First-principles data

When an isolated pair of neutral Ar and Ta atoms (lowest electronic state found, positive if the Ta end is positive) is calculated with scalar-relativistic r2SCAN, the dipole moment at R = 2.2 Å is -1.90 D, the dipole moment at R = 2.4 Å is -2.47 D, the dipole moment at R = 2.6 Å is -2.23 D, the dipole moment at R = 2.8 Å is -1.86 D, the dipole moment at R = 3 Å is -1.46 D and the dipole moment at R = 3.25 Å is -1.02 D. When La_Ga in ZnInGaO₄ [R3m] (ordered model, neutral, 1e20 defects/cm³, averaged over directions) is calculated with r2SCAN + T-matrix and Boltzmann transport (remark: this method missed its lab check; the real, disordered material conducts heat much less well; probably a little high, from the phonon mesh), the loss of lattice thermal conductivity (LTC) at room temperature is 26 % and the defect contribution to the thermal resistivity at room temperature is 14 m K/kW. We ran r2SCAN+rVV10 on the ZrSe₂ monolayer supported on a polar α-In₂Se₃-like Ga₂Se₃ monolayer (1×1 on 1×1 cells, the polar layer strained to fit, the polar layer's dipole towards ZrSe2, which lies on its fourfold side) (remark: not checked against measurements; rough, as the gap is nearly or fully closed) and found that its VB offset (positive when the ZrSe₂ edge lies above the polar layer's) is -0.798 eV, its valence band edge E_v of ZrSe₂ referenced to the vacuum level beneath the polar layer is -7.200 eV, its CBM offset ΔE_CBM of ZrSe₂ referenced to the polar layer is -1.480 eV and its ZrSe₂ conduction band edge position versus the vacuum level outside the polar layer's bottom surface is -6.371 eV. We ran ωB97M-V//ωB97X-D3(BJ) on electron-impact dissociative attachment of InCl₂(OH₂) gas forming InCl(OH₂) and Cl⁻ (remark: not checked against measurements) and found that its thermodynamic threshold energy at 0 K is -1.45 eV. When the reaction CH3C(CH)(O)C(CH)CH2* → CH3C(O)C(CH)CH2* + CH* on Ru(10-11) is calculated with optB88-vdW//rev-vdW-DF2 (remark: the same calculation in rev-vdW-DF2 missed its lab check), the activation energy from the adsorbed reactant is 0.59 eV. When HCl adsorbed on OH-terminated amorphous Ta₂O₅ (4.7 OH nm⁻²) (coverage 0.79 per nm², intact) is calculated with ωB97M-V//r2SCAN+rVV10 (remark: not checked against measurements; one small patch, and a learned potential made the glass; the surface is metastable, as it has a lower form; at best metastable, as a reacted form is lower in r2SCAN+rVV10), the ΔE_ads (negative means binding) is -0.45 eV. When Al–Ga co-doped polar o-phase Hf₀.₅Zr₀.₅O₂ (Pca2_1) with Al on 3.12% and Ga on 3.12% of cation sites, compensated by vacancies on 1.56% of O sites (stress-free, one quasi-random Hf15Zr15AlGaO63 cell) is calculated with HSE06, the tr(ε^S)/3 (static, relative) is 24.4, the static k value along the long a-axis at fixed strain is 19.9, the ε_22(0), electronic plus ionic, at fixed strain is 25.5 and the static dielectric constant along the polar c axis at fixed strain is 27.6. We ran r2SCAN-D4/SMD//B3LYP-D4 on the aqueous oxidation of the Si-Si bond of SiH(OSiH3)(SiH3)-SiH3 (a cluster model of silicon's native oxide) by H2O2 (3 further explicit waters, etchant at 1 mol/L, multistep oxidation) (remark: this method missed its lab check; in ωB97M-V/SMD it lies below a neighboring minimum, so is no barrier from that side) and found that its free energy of TS1 with respect to the isolated reactants at 25 °C (Si–O formation with 2 H transfers) is 56.9 kJ mol⁻¹. When the intermediate in the aqueous cleavage of the Si-O bond of SiH(OH)2-OSiH3 (a cluster model of hydrogen silsesquioxane) by water (3 further explicit waters, in pure water, associative path; at this point: adduct) is calculated with ωB97M-V/SMD//B3LYP-D4, the Wiberg index of the scissile Si–O bond to the leaving group is 0.47, the IAO-derived charge of the silicon center is 1.64 e and the net atomic charge of the leaving O from IAO population analysis is -0.98 e. We ran r2SCAN+rVV10 on one Ar atom in non-crystalline SiO₂ of normal mass density from a bond-switching simulation (at one cell's bottleneck, in a ring of 7 Si and 7 O atoms, centred 2.33 Å from the nearest atom of the undisturbed glass, closest contact Ar to O 2.62 Å, at the transition state) (remark: the glass is a bond-switching model) and found that its largest harmonic wavenumber of the guest species with the host immobilized is 230 cm⁻¹ and its 2nd highest harmonic frequency from the guest-only partial Hessian is 190 cm⁻¹. When Lu-doped m-ZrO₂ (P21/c), 6.25 cat% Lu, with 1.56% compensating O vacancies (stress-free, one quasi-random Zr30Lu2O63 cell) is calculated with HSE06 on r2SCAN+rVV10 geometries (remark: not checked against measurements), the HOMO energy relative to the polar Pca2_1 phase, anion-aligned is -0.01 eV and the CBM relative to the polar Pca21 phase's CBM, anion-aligned is 0.17 eV. We ran LDA on tetragonal (P42/nmc) Hf0.5Zr0.5O2 with Ge on 6.25% of the cation sites (clamped to the polar phase's (111) plane at +2% biaxial strain, in its own lowest orientation, one quasi-random Hf15Zr15Ge2O64 cell) (remark: the same calculation in r2SCAN+rVV10 missed its lab check; the tetragonal cell is distorted, and is tetragonal only on average) and found that its tr(ε^S)/3 (static, relative) is 31.3, its static ε_zz at fixed strain, z along the film normal and the fourfold axis at about 55° to z is 27.1, its ε_min^S (static, smallest principal value) is 20.3, its intermediate principal static dielectric constant (strain-clamped) is 31.6 and its highest principal static k value at fixed strain is 42.0. When a shorted capacitor of polar (Pca21) Hf0.5Zr0.5O2 (001) between Ti-ended TiN(111) electrodes (8 cation planes thick, ordered alloy, rock-salt TiN strained to fit the film, abrupt single-domain model, polarization counted from cubic fluorite, with 1/2 N added for each outermost cation at its top interface, polarized away from the top interface) is calculated with r2SCAN+rVV10 (remark: not checked against measurements; the film became distorted at an interface; the reference film became distorted at an interface), the change in electron barrier height at the top interface relative to the stoichiometric interface is 0.27 eV. When hexanethiol adsorbed on clean (110) surface of molybdenum (1.12 nm² cell) is calculated with transition-state theory on optB88-vdW//r2SCAN+rVV10 (remark: not checked against measurements), the molecular desorption activation energy from the local Arrhenius slope at 250 °C is 2.01 eV, the log10[k_des,mol (s⁻¹)] at 150 °C is -5.4, the log10[k_des,mol (s⁻¹)] at 250 °C is -0.8, the log10[k_des,mol (s⁻¹)] at 350 °C is 2.3 and the log10[k_des,mol (s⁻¹)] at 450 °C is 4.5. We ran r2SCAN molecular dynamics on the recoil ejection of OH from the surface of aminated monoclinic HfO2(001), with 3.8 bridging NH2 and 3.8 bridging OH per nm² (kick along the outward normal to the group OH as a whole, which has 2 O-Hf bonds to the surface and whose O lies 1.69 Å below the highest atom, 1.06 nm² cell at 0 K, one trajectory after a recoil of 8.422 eV) and found that its potential energy gained by the system at time 5.57 fs is 0.70 eV, its potential energy gained by the system at time 11.5 fs is 2.07 eV, its potential energy gained by the system at time 18.05 fs is 3.29 eV, its potential energy gained by the system at time 24.18 fs is 4.23 eV, its potential energy gained by the system at time 32.19 fs is 5.11 eV and its potential energy gained by the system at time 41.8 fs is 5.59 eV. We ran transition-state theory on r2SCAN+rVV10 on HfCl4 adsorbed on a full inhibitor layer of ethanol (bound by EtOH + OH* → C2H5O* + H2O; 4.1 per nm²) on amorphous TiO₂ surface with an OH density of 4.1 nm⁻² (1.46 nm² cell, gas at 10 Pa) (remark: not checked against measurements; one patch of a glass that a learned potential made; with estimated vibrations) and found that its log10(θ) at adsorption-desorption equilibrium for the intact molecule, 250 °C, reactions ignored is 0.0. We ran r2SCAN-D4//ωB97X-D3(BJ) on the gas-phase dissociative ionization e⁻ + SnMe2(OMe)2 → SnMe2(OMe) + OCH3⁺ (rearranged) + 2 e⁻ (remark: not checked against measurements) and found that its thermodynamic threshold energy at 0 K is 10.62 eV. We ran HSE06 on self-trapped holes (a peroxide at charge +2) in amorphous In-Ga-Zn oxide (In:Ga:Zn = 2:1:2) (on atoms within a few Å of an O site at the top of the valence band, originally bonded to Zn at 1.91 Å, Zn at 1.95 Å, In at 2.04 Å, Zn at 2.22 Å) (remark: a learned potential made the glass; not checked against measurements, and a related check on crystals missed; one site in one model) and found that its (+2/0) defect level below the bottom of the conduction band is 1.75 eV and its (+2/0) defect level above the top of the valence band is 0.64 eV. When GeH4 adsorbed on Ge(100)-2×1:H, with a single H on every dimer atom (1.28 nm² cell, gas at 10 Pa) is calculated with transition-state theory on ωB97M-V//r2SCAN+rVV10 (remark: not checked against measurements), the log10(θ) at adsorption-desorption equilibrium for the intact molecule, 250 °C, reactions ignored is -8.0. We ran ωB97X-D3(BJ) on gaseous Ni(OH)⁺ (triplet, cation of: hydroxonickel) and found that its harmonic frequency 1 of 3 (lowest to highest) is 604 cm⁻¹, its harmonic frequency 2 of 3 (lowest to highest) is 756 cm⁻¹ and its harmonic frequency 3 of 3 (lowest to highest) is 3788 cm⁻¹. We ran rev-vdW-DF2 on antiparallel bilayer HfS₂ with AbC AcB stacking (under a vertical pressure of 4 GPa, sites lettered from the bottom, anions in capitals) (remark: not checked against measurements; sensitive to the choice of valence shells) and found that its van der Waals gap (distance between facing atomic planes) is 2.666 Å. When the reaction SiH3CH3(g) → SiH2CH3* + H* (dissociative adsorption) at the two atoms of one dimer (bare Si and bare Si) on clean Si(001)-2×1, with one P atom in the nearest like top site that isn't bonded to the site (2.36 nm² cell) is calculated with transition-state theory on RPBE//r2SCAN+rVV10 (remark: r2SCAN+rVV10 missed its lab check on barriers), the common logarithm of the barrier-crossing frequency per free site, in s⁻¹, from the gas at 1 Torr and 400 °C is -1.0, the common logarithm of the barrier-crossing frequency per free site, in s⁻¹, from the gas at 1 Torr and 600 °C is -0.3, the common logarithm of the barrier-crossing frequency per free site, in s⁻¹, from the gas at 1 Torr and 800 °C is 0.1 and the common logarithm of the barrier-crossing frequency per free site, in s⁻¹, from the gas at 1 Torr and 1000 °C is 0.5. We ran PBE0-D3(BJ) on gaseous InH3(PMe3) and found that its molecular dipole moment is 5.89 D, its HOMO energy, E_HOMO is -7.15 eV, its calculated HOMO–LUMO gap is 6.63 eV, its zero-point vibrational energy (ZPVE) is 345.6 kJ mol⁻¹, its standard entropy S° at 298 K is 413 J/(mol K) and its calculated harmonic wavenumber of the strongest IR absorption band is 1744 cm⁻¹. When gaseous Mo(NtBu)F2⁻ (anion of: (tert-butylimido)difluoromolybdenum) is calculated with ωB97M-V//ωB97X-D3(BJ), the 2S+1 (ground state) is 2. We ran TASK on missing N atom near the interface of an Al₂O₃ film on GaN(0001) (1.5 Å into the GaN from interface 1, the Ga face, (0001), of GaN against Al2O3) (remark: one site in one model; one charge is only metastable; the defect moves or rebonds away from this site; includes a wider rearrangement of the stack; the same calculation in HSE06 missed its lab check) and found that its +1/0 CTL relative to the GaN VBM is 3.39 eV. When Co on Cu's site at the coherent twin boundary on (111) in Cu [Fm-3m] is calculated with PBEsol on r2SCAN geometries (remark: not checked against measurements), the ΔE_seg (site adjacent to the fault plane, nearest position, negative = segregation favored) is 0.032 eV and the E_seg at the most stable site near the fault, negative for binding is -0.008 eV. We ran HSE06 at r2SCAN's lattice on Cᵢ in β-Si₃N₄ (charge 0, Cs symmetry, atom: the defect's C, with 1 N and 3 Si as neighbours) and found that its largest wavenumber from the one-atom partial Hessian (rest of the lattice frozen) is 865 cm⁻¹. We ran r2SCAN on (110)-twinned MnP-type NiSi with Ni replaced by Co at the twin boundary (1.47 solute atoms per nm²) (remark: not checked against measurements; the solute's site lies off the boundary plane) and found that its E_seg at the most stable site vs. the same site type in bulk NiSi (negative if bound) is -0.01 eV. When gaseous Zn(SMe) (name: (methanethiolato)zinc) is calculated with ωB97M-V//ωB97X-D3(BJ) (remark: not checked against measurements), the vertical ionisation energy (VIE) is 7.82 eV, the first adiabatic ionization energy is 7.76 eV, the electron affinity at the fixed neutral geometry is 1.46 eV, the electron affinity E(optimized neutral) − E(optimized anion) is 1.68 eV and the anion vertical electron detachment energy (VEDE) is 1.95 eV. We ran rev-vdW-DF2//r2SCAN+rVV10 on the reaction Al* + 3 F* + HCOOH(g) → Al vacancy + AlF2(HCOO)(g) + HF(g) at a top Al atom (originally bonded to 3 F and 3 O) on fluorine-passivated α-Al₂O₃(0001) with 10.2 fluorine atoms per nm² (in a rebuilt form of the surface, 1.37 nm² cell) (remark: r2SCAN+rVV10 missed its lab check on which materials etch; the starting site has a lower form; the surface has many rebuilt forms, and lower ones may exist) and found that its overall reaction energy per atom removed is 3.76 eV. When Y_Ga in hexagonal GaN (in its lowest form at each charge) is calculated with HSE06 (remark: not checked against measurements), the formation energy relative to the unstrained crystal at -1.5% hydrostatic volume strain, defect charge 0 is 212 meV, the formation energy relative to the unstrained crystal at +1.5% hydrostatic volume strain, defect charge 0 is -206 meV, the change in defect formation energy at -2% biaxial strain in the (001) plane for charge state 0 is 491 meV, the change in defect formation energy at +2% biaxial strain in the (001) plane for charge state 0 is -516 meV, the formation energy relative to the unstrained crystal at -1% strain under [100] uniaxial stress, defect charge 0 is 85 meV and the formation energy relative to the unstrained crystal at +1% strain under [100] uniaxial stress, defect charge 0 is -90 meV. We ran r2SCAN on an AlN(112̄0) slab [P6₃mc] (wurtzite structure, 18.6 Å slab, relaxed in the 1×1 cell, cut between atomic planes 1.55 Å apart, with Al and N outermost on both sides) (remark: may be a surface state) and found that its binding energy of the highest occupied state relative to the vacuum level is 6.07 eV.